Simulation summary

With r²SCAN+rVV10, we obtain for tetragonal BiOBr (P4/nmm) a vibrational Helmholtz energy A_vib at 50 K of 35 meV per atom, a vibrational Helmholtz energy A_vib at 100 K of 30 meV per atom, a vibrational Helmholtz energy A_vib at 200 K of 8 meV per atom, a vibrational Helmholtz energy A_vib at 298 K of -23 meV per atom, a vibrational Helmholtz energy A_vib at 600 K of -162 meV per atom and a vibrational Helmholtz energy A_vib at 1000 K of -404 meV per atom.